At the r2SCAN+U+rVV10 shifted to the HSE06 gap level, Cl6Cs2HgW [R-3m] shows a long-wavelength limit of the optical refractive index n∞ of 1.85, an electronic dielectric constant of 3.41, an index of refraction n for 589 nm light of 1.83, a birefringence in the long-wavelength limit of 0.015, a birefringence Δn at 589 nm of 0.039 and a photon energy at which the direct absorption coefficient reaches 1 μm⁻¹ of 1.74 eV.

According to r2SCAN, AsS3Y4 [Pm-3m] has a per-atom electron population of the occupied Y(4d) states of 2.1, a per-atom electron population of the occupied As(4s) states of 1.5, an As 4s-band center vs. EF (occupied states) of -11.78 eV, a per-atom electron population of the occupied As(4p) states of 3.9, an As 4p-band center vs. EF (occupied states) of -3.61 eV and a per-atom electron population of the occupied S(3p) states of 4.7.

According to r2SCAN, LaMg3Pd [P21/m] has a heat of formation of -0.39 eV atom⁻¹.

According to r2SCAN shifted to the HSE06 gap + spin-orbit coupling, K2O6Sr2U [C2/m] has a long-wavelength limit of the optical refractive index n∞ of 1.74, an electronic dielectric constant of 3.04, an index of refraction n for 589 nm light of 1.77, a birefringence in the long-wavelength limit of 0.085, a birefringence Δn at 589 nm of 0.093 and a νd of 35.

According to r2SCAN, U3Ni3Sn4 [I-43d] has an interband part of Im ε(ω) at a photon energy of 3 eV of 14 and an interband part of Im ε(ω) at a photon energy of 5 eV of 10.

At the r2SCAN+U+rVV10 level, Ag2CoF5 [Pbam] shows a C11 of 89.4 GPa, a C12 of 51.8 GPa, a C13 of 66.0 GPa, a C22 of 145 GPa, a C23 of 91.2 GPa and a C33 of 153 GPa.

According to r2SCAN+U+rVV10, F6Hg3S2V [C2/m] has an average atomic basin volume of mercury from Bader analysis of 22.3 Å^3, an average atomic basin volume of vanadium from Bader analysis of 6.5 Å^3, an average atomic basin volume of sulfur from Bader analysis of 23.9 Å^3 and an average atomic basin volume of fluorine from Bader analysis of 13.9 Å^3.

According to r2SCAN, Al2SnY2 [Cmmm] has a L* of 80, a CIE a* of 3, a CIELAB b* (+ yellow, − blue) of 1 and a C* (CIELAB color) of 4.

According to r2SCAN+U+rVV10, Cl6RbSnTi [C2] has an average atomic basin volume of rubidium from Bader analysis of 29.0 Å^3, an average atomic basin volume of titanium from Bader analysis of 9.7 Å^3, an average atomic basin volume of tin from Bader analysis of 24.1 Å^3 and an average atomic basin volume of chlorine from Bader analysis of 33.0 Å^3.

At the r2SCAN level, AlBaIn [Pnma] shows a C44 of 37.8 GPa, a C55 of 34.1 GPa and a C66 of 32.8 GPa.

According to r2SCAN, Nb12IrSn3 [Pmmm] has a C44 of 54.4 GPa, a C55 of 68.4 GPa and a C66 of 57.1 GPa.

According to r2SCAN, GaVZn [P4/nmm] has a logarithmic volume derivative of the magnetic moment of 3.18 and a bulk modulus of 96.7 GPa.

At the r2SCAN level, K3LaO9Te2 [P6_3/mmc] shows a Vzz at the La nucleus of -2.73 ×10²¹ V/m², an asymmetry parameter η of the La EFG tensor of 0.00, a La quadrupolar coupling constant CQ (absolute value) of 13.6 MHz, a frequency of the uppermost La NQR line of 2.91 MHz, a Vzz at the Te nucleus of 3.61 ×10²¹ V/m² and an asymmetry parameter η of the Te EFG tensor of 0.00.

According to r2SCAN+rVV10, Br6CsLi2Tl [P1] has an average atomic basin volume of cesium from Bader analysis of 39.1 Å^3, an average atomic basin volume of lithium from Bader analysis of 4.0 Å^3, an average atomic basin volume of thallium from Bader analysis of 19.6 Å^3 and an average atomic basin volume of bromine from Bader analysis of 39.0 Å^3.

At the r2SCAN+U level, BrCeMoO4 [Pc] shows a heat of formation of -2.59 eV atom⁻¹.

At the HSE06 level, BeGeNa2S4 [I-4] shows a calculated Eg^dir of 4.10 eV and a calculated band gap including spin-orbit coupling of 4.03 eV.

At the r2SCAN level, Rb2Na4P6O18·6H2O [P-1] shows an average Bader charge of Rb of 0.91 e, an average Bader charge of Na of 0.90 e, an average Bader charge of H of 0.62 e, an average Bader charge of P of 3.85 e and an average Bader charge of O of -1.50 e.

According to r2SCAN+U, Ca3Co3(AsO4)4 [P21/c] has a per-atom electron population of the occupied Co(3d) states of 7.2, a band center ε_3d − E_VBM of occupied Co states of -2.57 eV, a per-atom electron population of the occupied As(4s) states of 0.5, a band center ε_4s − E_VBM of occupied As states of -8.78 eV, a per-atom electron population of the occupied As(4p) states of 1.2 and a band center ε_4p − E_VBM of occupied As states of -5.12 eV.

According to r2SCAN, Mg11YZn [C2/m] has a mean atomic volume of 22.5 Å³ per atom.

At the r2SCAN level, CuMg2Zr [P4mm] shows an avg. Im ε_inter for λ from 800 to 2500 nm of 24.

According to r2SCAN, B4NiZr [Cmmm] has an avg. Im ε_inter for λ from 800 to 2500 nm of 33.

At the r2SCAN+rVV10 shifted to the HSE06 gap level, K3LaP2S8 [P2_1/c] shows a refractive index along the b axis at 589 nm of 2.14, a refractive index n for 589 nm light polarised at 27° to the c axis of 2.16 and a real part of the refractive index at 589 nm with the electric field 26° off the a axis of 2.17.

According to r2SCAN+U, Fe3LiO4 [P-1] has an effective mass of holes in the [10−1] direction of 1.6 m₀ and a hole mass mh at 4 degrees from [1−10] of 24 m₀.

According to r2SCAN, BaPt2Si2 [C2/c] has a L* of 73, a CIE a* of 2, a CIELAB b* (+ yellow, − blue) of 4 and a C* (CIELAB color) of 4.